Calculated properties

Compound, Symmetry, Functional, ΔEf [eV/atom]
Pb3Mo2O9, R-3m, r2SCANh, -1.71
calcium lanthanum nitride (Ca6LaN2), P-3m1, vdW-DF-cx, -0.59
BaNiO3 (barium nickel trioxide), P63cm, DFT (LDA), -2.03
NaAuO2 (sodium aurate), C2/m, DFT-r2SCAN, -0.90
ordered K0.25Na2.75AlF6, R3, DFT-r2SCAN, -3.39
Ti2La3Ge2Si2N11, Pba2, DFT-r2SCAN, -1.30
MgGe2Te2, P-3m1, r2SCAN+rVV10, -0.37
lanthanum copper silicide (La2CuSi3), P-6m2, DFT-r2SCAN, -0.71
ordered Cs0.75Li0.25SiAsTe, R3m, DFT-r2SCAN, -0.45
VO(OH) (vanadium(III) oxide hydroxide), Pc, r2SCAN+U, -2.00
Mg2MnPd3Te3, Imm2, DFT-r2SCAN, -0.65
RbTeO3, Cc, DFT-r2SCAN, -1.38
Os12GeSi11, P3, DFT-r2SCAN, -0.33
Fe2Co7Si3, Immm, DFT-r2SCAN, -0.37
NaMgPdAgBiSb, R3m, r2SCAN+rVV10, -0.33
BeB2N2, P3m1, DFT-r2SCAN, -0.66
PrDyBiO4Cl, P4mm, DFT-HSE06, -2.70
AlTiNbO6, P42nm, DFT-HSE06, -2.98
Zn2AsI, Pna21, r2SCAN+rVV10, -0.38
CaMg2Se3, P-3m1, r2SCAN+rVV10, -1.74
ThTeSe2, Pm, vdW-DF-cx, -1.26
SiSeS, I212121, DFT-r2SCAN, -0.62
Mg2MnC3N6, C2/m, DFT-r2SCAN, -0.60
lanthanum protactinium oxide (LaPa7O19), P-6c2, DFT-r2SCAN, -3.85